At the r²SCAN level, Ba2Si5N8 (space group Pmn21) shows a heat of formation of -1.4 eV/atom.
According to r2SCAN+U, Na3Fe3TiO8 (space group P2/m) has a heat of formation of -2.1 eV/atom.
According to r²SCAN, PtS-type PtO has a heat of formation of -0.4 eV/atom. In experiments on it, the formation enthalpy is -71.2 kJ/mol (298 K).
According to r²SCAN, Mn₄FeGa intermetallic (space group #12) has a heat of formation of -0.1 eV/atom.
At the r²SCAN level, Sc₁₆Co₂₄Ir₇Pd intermetallic (space group #12) shows a heat of formation of -0.5 eV/atom.
At the HSE06 level, magnesium zinc nitride (Mg₈ZnN₆) (space group #193) shows a heat of formation of -0.7 eV/atom.
At the r2SCAN+rVV10 level, BaAgTeF (space group #129) shows a heat of formation of -2.2 eV/atom.
At the r2SCAN+rVV10 level, calcium bismuth oxide (Ca₃Bi₂O) (space group #55) shows a heat of formation of -1.6 eV/atom.
At the r2SCAN+rVV10 level, SrGa₅ intermetallic (space group #191) shows a heat of formation of -0.2 eV/atom.
At the r²SCAN level, Cu3SbSe4 (space group I-42m) shows a heat of formation of -0.2 eV/atom. Experiment gives it a formation enthalpy of -178.6 kJ/mol, or -0.2314 eV/atom (298 K, EMF).
At the r2SCAN+rVV10 level, Mg3TeSe2 (space group P-3m1) shows a heat of formation of -1.3 eV/atom.
According to HSE06+D3, DySeF (space group #62) has a heat of formation of -3.2 eV/atom.